Simulation summary

amorphous In-Ga-Zn oxide (In:Ga:Zn = 1:3:2), O atom (bonded to 3 Ga; 2.76 Å from the defect) at an O vacancy (charge +2; the missing O was bonded to 2 Ga and 1 Zn; nearest metals Ga at 2.0 Å, Zn at 2.2 Å, Ga at 2.2 Å, Ga at 2.9 Å and Ga at 2.9 Å)
functional: r²SCAN
remark: not checked against measurements; a learned potential made the glass; without the cell's charged background, about 0.2 eV higher per unit of positive charge; with the core hole its sign may differ
O 1s binding energy shift in the initial-state approximation, relative to the O mean in the pristine film: 0.60 eV
initial-state chemical shift of the O 1s XPS binding energy from the same atom's defect-free value: 0.43 eV

amorphous oxide with a metal composition of In:Ga:Zn = 1:4:1, O atom (bonded to 2 Ga and 1 Zn; 2.76 Å from the defect) at interstitial H (charge -1; as a hydroxyl; nearest metals Ga at 2.5 Å, Zn at 2.5 Å, Ga at 2.5 Å, Ga at 2.5 Å and Ga at 2.7 Å)
functional: r²SCAN
remark: not checked against measurements; a learned potential made the glass; metals trap two of the electrons, and in HSE06 such forms are almost never as stable as charge +1; includes a lasting rearrangement of the glass; without the cell's charged background, about 0.2 eV higher per unit of positive charge; with the core hole its sign may differ
O 1s binding energy shift in the initial-state approximation, relative to the O mean in the pristine film: -0.25 eV
initial-state chemical shift of the O 1s XPS binding energy from the same atom's defect-free value: 0.07 eV

amorphous oxide with a metal composition of In:Ga:Zn = 1:3:6, O atom (bonded to 1 Ga and 2 Zn; 2.47 Å from the defect) at interstitial H (charge -1; as H on metal; nearest metals In at 1.8 Å, Zn at 1.9 Å, Zn at 2.5 Å, Zn at 3.0 Å and Zn at 3.0 Å)
functional: r²SCAN
remark: not checked against measurements; a learned potential made the glass; usually not the lowest form at this charge; without the cell's charged background, about 0.2 eV higher per unit of positive charge; with the core hole its sign may differ
O 1s binding energy shift in the initial-state approximation, relative to the O mean in the pristine film: -0.60 eV
initial-state chemical shift of the O 1s XPS binding energy from the same atom's defect-free value: -0.26 eV

amorphous InGaZnO4 (cooled at 270 K/ps), O atom (bonded to 1 In, 2 Ga and 1 Zn; 3.34 Å from the defect) at an O vacancy with one H 2.7 Å away (charge -1; as H on metal; the missing O was bonded to 1 In, 1 Ga and 1 Zn; the metals nearest to the vacant site are In at 1.3 Å, Ga at 1.6 Å, Zn at 2.7 Å, In at 3.1 Å and Ga at 3.4 Å)
functional: r²SCAN
remark: not checked against measurements; a learned potential made the glass; metals trap two of the electrons, and in HSE06 such forms are almost never as stable as charge +1; without the cell's charged background, about 0.2 eV higher per unit of positive charge; with the core hole its sign may differ
O 1s binding energy shift in the initial-state approximation, relative to the O mean in the pristine film: 0.78 eV
initial-state chemical shift of the O 1s XPS binding energy from the same atom's defect-free value: -0.11 eV

a-Ga-Zn-O (cation ratio Ga:Zn = 5:1), O atom (bonded to 1 Ga and 2 Zn; 3.73 Å from the defect) at an O vacancy with one H 2.0 Å away (charge -1; as H on metal; the missing O was bonded to 3 Ga; the metals nearest to the vacant site are Ga at 1.2 Å, Ga at 1.5 Å, Ga at 2.9 Å, Ga at 3.3 Å and Ga at 3.5 Å)
functional: r²SCAN
remark: not checked against measurements; a learned potential made the glass; metals trap two of the electrons; includes a lasting rearrangement of the glass; without the cell's charged background, about 0.2 eV higher per unit of positive charge; with the core hole its sign may differ
O 1s binding energy shift in the initial-state approximation, relative to the O mean in the pristine film: -0.55 eV
initial-state chemical shift of the O 1s XPS binding energy from the same atom's defect-free value: 0.04 eV

a-In-Zn-O (cation ratio In:Zn = 5:1), O atom (bonded to 3 In and 2 Zn; 3.33 Å from the defect) at an O vacancy (charge +2; the missing O was bonded to 4 In; nearest metals In at 2.4 Å, In at 2.4 Å, In at 2.5 Å, In at 2.6 Å and Zn at 3.7 Å)
functional: r²SCAN
remark: not checked against measurements; a learned potential made the glass; without the cell's charged background, about 0.2 eV higher per unit of positive charge; with the core hole its sign may differ
O 1s binding energy shift in the initial-state approximation, relative to the O mean in the pristine film: 0.33 eV
initial-state chemical shift of the O 1s XPS binding energy from the same atom's defect-free value: 0.21 eV

amorphous In-Ga-Zn oxide (In:Ga:Zn = 2:3:1), O atom (bonded to 2 In, 1 Ga and 1 Zn; 3.10 Å from the defect) at an O vacancy (charge +2; the missing O was bonded to 2 In and 2 Ga; nearest metals Ga at 2.4 Å, In at 2.5 Å, Ga at 2.6 Å, In at 2.9 Å and In at 3.6 Å)
functional: r²SCAN
remark: not checked against measurements; a learned potential made the glass; without the cell's charged background, about 0.2 eV higher per unit of positive charge; with the core hole its sign may differ
O 1s binding energy shift in the initial-state approximation, relative to the O mean in the pristine film: -0.44 eV
initial-state chemical shift of the O 1s XPS binding energy from the same atom's defect-free value: 0.24 eV

a-In-Ga-O (cation ratio In:Ga = 3:1), O atom (bonded to 2 In and 1 Ga; 2.15 Å from the defect) at an O vacancy holding one H (charge +1; as H on metal; the missing O was bonded to 2 In and 2 Ga; nearest metals Ga at 1.9 Å, In at 2.3 Å, Ga at 2.4 Å, In at 2.5 Å and Ga at 3.4 Å)
functional: r²SCAN
remark: not checked against measurements; a learned potential made the glass; the structure isn't a minimum in HSE06; includes a lasting rearrangement of the glass; without the cell's charged background, about 0.2 eV higher per unit of positive charge; with the core hole its sign may differ
O 1s binding energy shift in the initial-state approximation, relative to the O mean in the pristine film: 0.18 eV
initial-state chemical shift of the O 1s XPS binding energy from the same atom's defect-free value: 0.49 eV

a-Ga-Zn-O (cation ratio Ga:Zn = 1:2), O atom (bonded to 1 Ga and 3 Zn; 3.36 Å from the defect) at interstitial H (charge -1; as a hydroxyl; nearest metals Ga at 2.5 Å, Zn at 2.6 Å, Zn at 2.7 Å, Zn at 2.8 Å and Ga at 2.8 Å)
functional: r²SCAN
remark: not checked against measurements; a learned potential made the glass; metals trap two of the electrons, and in HSE06 such forms are almost never as stable as charge +1; without the cell's charged background, about 0.2 eV higher per unit of positive charge; with the core hole its sign may differ
O 1s binding energy shift in the initial-state approximation, relative to the O mean in the pristine film: 0.22 eV
initial-state chemical shift of the O 1s XPS binding energy from the same atom's defect-free value: 0.04 eV

amorphous In-Ga-Zn oxide (In:Ga:Zn = 4:1:1), O atom (bonded to 2 In and 1 Ga; 3.31 Å from the defect) at an O vacancy with one H 3.7 Å away (charge -1; as H on metal; the missing O was bonded to 4 In; the metals nearest to the vacant site are Ga at 1.7 Å, In at 1.7 Å, In at 1.8 Å, In at 3.2 Å and Zn at 3.6 Å)
functional: r²SCAN
remark: not checked against measurements; a learned potential made the glass; it may ionize in a larger cell; metals trap two of the electrons, and in HSE06 such forms are almost never as stable as charge +1; without the cell's charged background, about 0.2 eV higher per unit of positive charge; with the core hole its sign may differ
O 1s binding energy shift in the initial-state approximation, relative to the O mean in the pristine film: 0.11 eV
initial-state chemical shift of the O 1s XPS binding energy from the same atom's defect-free value: -0.06 eV

a-Ga-Zn-O (cation ratio Ga:Zn = 1:5), O atom (bonded to 2 Ga and 2 Zn; to 2 Ga and 1 Zn without the defect; 3.09 Å from the defect) at an O vacancy holding one H (charge -1; as H on metal; the missing O was bonded to 4 Zn; nearest metals Zn at 1.6 Å, Zn at 1.8 Å, Zn at 1.8 Å, Zn at 2.5 Å and Zn at 3.4 Å)
functional: r²SCAN
remark: not checked against measurements; a learned potential made the glass; metals trap two of the electrons, and in HSE06 such forms are almost never as stable as charge +1; without the cell's charged background, about 0.2 eV higher per unit of positive charge; with the core hole its sign may differ
O 1s binding energy shift in the initial-state approximation, relative to the O mean in the pristine film: 0.20 eV
initial-state chemical shift of the O 1s XPS binding energy from the same atom's defect-free value: -0.04 eV

amorphous In-Ga-Zn oxide (In:Ga:Zn = 1:1:2), O atom (bonded to 2 In and 2 Zn; 3.38 Å from the defect) at interstitial H (charge +1; as a hydroxyl; nearest metals Ga at 2.5 Å, In at 2.7 Å, Zn at 2.7 Å, Zn at 2.7 Å and Zn at 2.9 Å)
functional: r²SCAN
remark: not checked against measurements; a learned potential made the glass; without the cell's charged background, about 0.2 eV higher per unit of positive charge; with the core hole its sign may differ
O 1s binding energy shift in the initial-state approximation, relative to the O mean in the pristine film: 0.09 eV
initial-state chemical shift of the O 1s XPS binding energy from the same atom's defect-free value: 0.05 eV

amorphous oxide with a metal composition of In:Ga:Zn = 3:2:1, O atom (bonded to 3 In and 1 Ga; 2.69 Å from the defect) at an O vacancy (charge 0; the missing O was bonded to 1 In, 2 Ga and 1 Zn; nearest metals In at 1.6 Å, Ga at 1.6 Å, Ga at 2.7 Å, Zn at 3.1 Å and Ga at 3.2 Å)
functional: r²SCAN
remark: not checked against measurements; a learned potential made the glass; the structure isn't a minimum in HSE06; with the core hole its sign may differ
O 1s binding energy shift in the initial-state approximation, relative to the O mean in the pristine film: 0.39 eV
initial-state chemical shift of the O 1s XPS binding energy from the same atom's defect-free value: -0.15 eV

a-In-Zn-O (cation ratio In:Zn = 1:1), O atom (bonded to 3 In and 1 Zn; 3.06 Å from the defect) at interstitial H (charge -1; as H on metal; nearest metals Zn at 1.6 Å, In at 1.9 Å, Zn at 2.2 Å, In at 3.2 Å and In at 3.2 Å)
functional: r²SCAN
remark: not checked against measurements; a learned potential made the glass; usually not the lowest form at this charge; without the cell's charged background, about 0.2 eV higher per unit of positive charge; with the core hole its sign may differ
O 1s binding energy shift in the initial-state approximation, relative to the O mean in the pristine film: 0.23 eV
initial-state chemical shift of the O 1s XPS binding energy from the same atom's defect-free value: -0.23 eV

a-Ga-Zn-O (cation ratio Ga:Zn = 1:1), O atom (bonded to 1 Ga and 3 Zn; 3.24 Å from the defect) at interstitial H (charge +1; as a hydroxyl; nearest metals Ga at 2.4 Å, Ga at 2.5 Å, Zn at 2.8 Å, Zn at 2.8 Å and Ga at 3.0 Å)
functional: r²SCAN
remark: not checked against measurements; a learned potential made the glass; without the cell's charged background, about 0.2 eV higher per unit of positive charge; with the core hole its sign may differ
O 1s binding energy shift in the initial-state approximation, relative to the O mean in the pristine film: 0.35 eV
initial-state chemical shift of the O 1s XPS binding energy from the same atom's defect-free value: 0.11 eV

a-In-Ga-O (cation ratio In:Ga = 1:2), O atom (bonded to 1 In and 2 Ga; 2.91 Å from the defect) at interstitial H (charge +1; as a hydroxyl; nearest metals Ga at 2.3 Å, Ga at 2.5 Å, Ga at 2.6 Å, In at 2.8 Å and In at 2.9 Å)
functional: r²SCAN
remark: not checked against measurements; a learned potential made the glass; without the cell's charged background, about 0.2 eV higher per unit of positive charge; with the core hole its sign may differ
O 1s binding energy shift in the initial-state approximation, relative to the O mean in the pristine film: 0.23 eV
initial-state chemical shift of the O 1s XPS binding energy from the same atom's defect-free value: 0.11 eV

a-In-Zn-O (cation ratio In:Zn = 2:1), O atom (bonded to 1 In and 3 Zn; 3.63 Å from the defect) at an O vacancy with one H 2.7 Å away (charge -1; as H on metal; the missing O was bonded to 3 In and 1 Zn; the metals nearest to the vacant site are In at 1.5 Å, In at 2.1 Å, Zn at 2.2 Å, In at 2.4 Å and In at 3.7 Å)
functional: r²SCAN
remark: not checked against measurements; a learned potential made the glass; it may ionize in a larger cell; metals trap two of the electrons, and in HSE06 such forms are almost never as stable as charge +1; without the cell's charged background, about 0.2 eV higher per unit of positive charge; with the core hole its sign may differ
O 1s binding energy shift in the initial-state approximation, relative to the O mean in the pristine film: 0.04 eV
initial-state chemical shift of the O 1s XPS binding energy from the same atom's defect-free value: -0.02 eV

a-In-Ga-O (cation ratio In:Ga = 1:5), O atom (bonded to 1 In and 2 Ga; 3.02 Å from the defect) at an O vacancy holding two H (charge +2; as one H on metal and a hydroxyl; the missing O was bonded to 3 Ga; nearest metals Ga at 1.8 Å, Ga at 2.1 Å, Ga at 2.1 Å, Ga at 3.1 Å and Ga at 3.6 Å)
functional: r²SCAN
remark: not checked against measurements; a learned potential made the glass; without the cell's charged background, about 0.2 eV higher per unit of positive charge; with the core hole its sign may differ
O 1s binding energy shift in the initial-state approximation, relative to the O mean in the pristine film: 0.16 eV
initial-state chemical shift of the O 1s XPS binding energy from the same atom's defect-free value: 0.28 eV

a-In-Ga-O (cation ratio In:Ga = 2:1), O atom (bonded to 3 In and 1 Ga; 3.02 Å from the defect) at an O vacancy holding one H (charge +1; as H on metal; the missing O was bonded to 3 In and 1 Ga; nearest metals In at 2.2 Å, In at 2.2 Å, In at 2.2 Å, Ga at 2.3 Å and Ga at 4.0 Å)
functional: r²SCAN
remark: not checked against measurements; a learned potential made the glass; without the cell's charged background, about 0.2 eV higher per unit of positive charge; with the core hole its sign may differ
O 1s binding energy shift in the initial-state approximation, relative to the O mean in the pristine film: 0.26 eV
initial-state chemical shift of the O 1s XPS binding energy from the same atom's defect-free value: 0.14 eV

amorphous oxide with a metal composition of In:Ga:Zn = 1:2:1, O atom (of a hydroxyl; neighbours Ga at 1.89 Å (which has 4 O), Ga at 1.99 Å (5 O); H at 0.980 Å; 0.98 Å from the defect) at interstitial H (charge -1; as a hydroxyl; nearest metals Ga at 2.4 Å, Ga at 2.4 Å, In at 2.8 Å, Ga at 2.9 Å and Ga at 3.0 Å)
functional: r²SCAN
remark: not checked against measurements; a learned potential made the glass; it may ionize in a larger cell; metals trap two of the electrons, and in HSE06 such forms are almost never as stable as charge +1; includes a lasting rearrangement of the glass; without the cell's charged background, about 0.2 eV higher per unit of positive charge; with the core hole its sign may differ
O 1s binding energy shift in the initial-state approximation, relative to the O mean in the pristine film: 1.32 eV
initial-state chemical shift of the O 1s XPS binding energy from the same atom's defect-free value: 1.39 eV

a-In-Zn-O (cation ratio In:Zn = 1:3), O atom (bonded to 1 In and 3 Zn; 2.99 Å from the defect) at an O vacancy holding one H (charge -1; as H on metal; the missing O was bonded to 1 In and 3 Zn; nearest metals In at 1.7 Å, Zn at 1.9 Å, Zn at 2.0 Å, Zn at 2.2 Å and Zn at 3.1 Å)
functional: r²SCAN
remark: not checked against measurements; a learned potential made the glass; it may ionize in a larger cell; metals trap two of the electrons, and in HSE06 such forms are almost never as stable as charge +1; without the cell's charged background, about 0.2 eV higher per unit of positive charge; with the core hole its sign may differ
O 1s binding energy shift in the initial-state approximation, relative to the O mean in the pristine film: 0.41 eV
initial-state chemical shift of the O 1s XPS binding energy from the same atom's defect-free value: -0.05 eV

amorphous oxide with a metal composition of In:Ga:Zn = 3:1:2, O atom (bonded to 2 In and 2 Zn; 3.26 Å from the defect) at an O vacancy (charge 0; the missing O was bonded to 3 In and 1 Ga; nearest metals In at 1.9 Å, In at 2.1 Å, In at 2.3 Å, Ga at 2.9 Å and Zn at 3.3 Å)
functional: r²SCAN
remark: not checked against measurements; a learned potential made the glass; with the core hole its sign may differ
O 1s binding energy shift in the initial-state approximation, relative to the O mean in the pristine film: 0.26 eV
initial-state chemical shift of the O 1s XPS binding energy from the same atom's defect-free value: -0.26 eV

a-Ga-Zn-O (cation ratio Ga:Zn = 2:1), O atom (bonded to 3 Ga; 2.96 Å from the defect) at interstitial H (charge -1; as a hydroxyl; nearest metals Ga at 2.3 Å, Zn at 2.5 Å, Ga at 2.7 Å, Zn at 2.8 Å and Ga at 2.9 Å)
functional: r²SCAN
remark: not checked against measurements; a learned potential made the glass; metals trap two of the electrons; without the cell's charged background, about 0.2 eV higher per unit of positive charge; with the core hole its sign may differ
O 1s binding energy shift in the initial-state approximation, relative to the O mean in the pristine film: 0.62 eV
initial-state chemical shift of the O 1s XPS binding energy from the same atom's defect-free value: 0.37 eV

amorphous In-Ga-Zn oxide (In:Ga:Zn = 4:2:3), O atom (bonded to 2 In and 2 Zn; 3.19 Å from the defect) at an O vacancy holding one H (charge -1; as H on metal; the missing O was bonded to 2 In and 1 Ga; nearest metals In at 1.8 Å, In at 1.8 Å, Ga at 2.1 Å, In at 3.1 Å and Ga at 3.2 Å)
functional: r²SCAN
remark: not checked against measurements; a learned potential made the glass; it may ionize in a larger cell; metals trap two of the electrons, and in HSE06 such forms are almost never as stable as charge +1; without the cell's charged background, about 0.2 eV higher per unit of positive charge; with the core hole its sign may differ
O 1s binding energy shift in the initial-state approximation, relative to the O mean in the pristine film: -0.30 eV
initial-state chemical shift of the O 1s XPS binding energy from the same atom's defect-free value: -0.15 eV

a-In-Zn-O (cation ratio In:Zn = 1:5), O atom (bonded to 1 In and 3 Zn; 3.74 Å from the defect) at an O vacancy (charge 0; the missing O was bonded to 2 In and 2 Zn; nearest metals In at 1.7 Å, Zn at 1.9 Å, Zn at 2.1 Å, In at 2.9 Å and Zn at 3.2 Å)
functional: r²SCAN
remark: not checked against measurements; a learned potential made the glass; it may ionize in a larger cell; with the core hole its sign may differ
O 1s binding energy shift in the initial-state approximation, relative to the O mean in the pristine film: -0.27 eV
initial-state chemical shift of the O 1s XPS binding energy from the same atom's defect-free value: -0.20 eV

amorphous oxide with a metal composition of In:Ga:Zn = 3:1:1, O atom (bonded to 3 In; 2.90 Å from the defect) (the higher in shift of 2 such) at interstitial H (charge -1; as H on metal; nearest metals In at 1.8 Å, In at 2.2 Å, In at 2.8 Å, Ga at 3.6 Å and In at 3.6 Å)
functional: r²SCAN
remark: not checked against measurements; a learned potential made the glass; the structure isn't a minimum in HSE06; usually not the lowest form at this charge; includes a lasting rearrangement of the glass; without the cell's charged background, about 0.2 eV higher per unit of positive charge; with the core hole its sign may differ
O 1s binding energy shift in the initial-state approximation, relative to the O mean in the pristine film: -0.17 eV
initial-state chemical shift of the O 1s XPS binding energy from the same atom's defect-free value: 0.04 eV

amorphous oxide with a metal composition of In:Ga:Zn = 2:1:3, O atom (bonded to 2 In and 2 Zn; 2.72 Å from the defect) at an O vacancy (charge +2; the missing O was bonded to 2 In and 2 Zn; nearest metals Zn at 2.1 Å, In at 2.3 Å, In at 2.3 Å, Zn at 2.4 Å and Zn at 3.5 Å)
functional: r²SCAN
remark: not checked against measurements; a learned potential made the glass; without the cell's charged background, about 0.2 eV higher per unit of positive charge; with the core hole its sign may differ
O 1s binding energy shift in the initial-state approximation, relative to the O mean in the pristine film: -0.06 eV
initial-state chemical shift of the O 1s XPS binding energy from the same atom's defect-free value: 0.19 eV

amorphous In-Zn oxide (In:Zn = 1:2), O atom (bonded to 4 Zn; 2.65 Å from the defect) at an O vacancy (charge +2; the missing O was bonded to 2 In and 2 Zn; nearest metals In at 2.4 Å, In at 2.4 Å, Zn at 2.5 Å, Zn at 2.5 Å and Zn at 2.8 Å)
functional: r²SCAN
remark: not checked against measurements; a learned potential made the glass; includes a lasting rearrangement of the glass; without the cell's charged background, about 0.2 eV higher per unit of positive charge; with the core hole its sign may differ
O 1s binding energy shift in the initial-state approximation, relative to the O mean in the pristine film: 0.22 eV
initial-state chemical shift of the O 1s XPS binding energy from the same atom's defect-free value: 0.34 eV

amorphous oxide with a metal composition of In:Ga:Zn = 2:1:1, O atom (bonded to 2 In and 2 Zn; 3.98 Å from the defect) at interstitial H (charge -1; as a hydroxyl; nearest metals Ga at 2.4 Å, In at 2.5 Å, Ga at 2.7 Å, Zn at 2.7 Å and In at 2.7 Å)
functional: r²SCAN
remark: not checked against measurements; a learned potential made the glass; metals trap two of the electrons, and in HSE06 such forms are almost never as stable as charge +1; includes a lasting rearrangement of the glass; without the cell's charged background, about 0.2 eV higher per unit of positive charge; with the core hole its sign may differ
O 1s binding energy shift in the initial-state approximation, relative to the O mean in the pristine film: 0.70 eV
initial-state chemical shift of the O 1s XPS binding energy from the same atom's defect-free value: -0.04 eV

amorphous oxide with a metal composition of In:Ga:Zn = 5:1:6, O atom (of a hydroxyl; neighbours Zn at 2.06 Å (which has 4 O), Zn at 2.31 Å (5 O), In at 2.42 Å (6 O); H at 0.971 Å; 0.97 Å from the defect) at an O vacancy holding two H (charge +2; as one H on metal and a hydroxyl; the missing O was bonded to 4 Zn; nearest metals Zn at 1.9 Å, Zn at 1.9 Å, Zn at 2.0 Å, Zn at 2.0 Å and Ga at 3.6 Å)
functional: r²SCAN
remark: not checked against measurements; a learned potential made the glass; without the cell's charged background, about 0.2 eV higher per unit of positive charge; with the core hole its sign may differ
O 1s binding energy shift in the initial-state approximation, relative to the O mean in the pristine film: 0.77 eV
initial-state chemical shift of the O 1s XPS binding energy from the same atom's defect-free value: 1.39 eV

amorphous oxide with a metal composition of In:Ga:Zn = 1:1:4, O atom (bonded to 1 In and 3 Zn; 2.88 Å from the defect) at an O vacancy holding one H (charge -1; as H on metal; the missing O was bonded to 1 Ga and 2 Zn; nearest metals Zn at 1.4 Å, Ga at 1.8 Å, Zn at 2.0 Å, Zn at 3.4 Å and In at 3.6 Å)
functional: r²SCAN
remark: not checked against measurements; a learned potential made the glass; it may ionize in a larger cell; metals trap two of the electrons, and in HSE06 such forms are almost never as stable as charge +1; without the cell's charged background, about 0.2 eV higher per unit of positive charge; with the core hole its sign may differ
O 1s binding energy shift in the initial-state approximation, relative to the O mean in the pristine film: -0.38 eV
initial-state chemical shift of the O 1s XPS binding energy from the same atom's defect-free value: -0.08 eV

am-In2O3, O atom (bonded to 4 In; 3.18 Å from the defect) at an O vacancy holding one H (charge +1; as H on metal; the missing O was bonded to 4 In; nearest metals In at 2.2 Å, In at 2.3 Å, In at 2.3 Å, In at 2.6 Å and In at 3.9 Å)
functional: r²SCAN
remark: not checked against measurements; a learned potential made the glass; without the cell's charged background, about 0.2 eV higher per unit of positive charge; with the core hole its sign may differ
O 1s binding energy shift in the initial-state approximation, relative to the O mean in the pristine film: 0.04 eV
initial-state chemical shift of the O 1s XPS binding energy from the same atom's defect-free value: 0.18 eV